Computed values

ωB97M-V/SMD//B3LYP-D4 run on second transition state in the aqueous oxidation of the Ga-As bond of Ga(OH)2(H2O)-AsH2 (a cluster model of GaAs) by H2O2 with H3O⁺, 3 further explicit waters, etchant at 1 mol/L, its parts already together, multistep oxidation; at this point: Ga-O forms, As-O forms, Ga-As breaks, O-O breaks and 2 H transfers (remark: probably too high, as this functional overestimates saddles with a long O-O bond) finished: Ga-As Wiberg bond order (bond to the leaving group) = 0.78, intrinsic atomic orbital charge on the central Ga = 1.09 e, intrinsic atomic orbital charge on the leaving As = -0.04 e, Ga-O Wiberg bond order (forming bond) = 0.30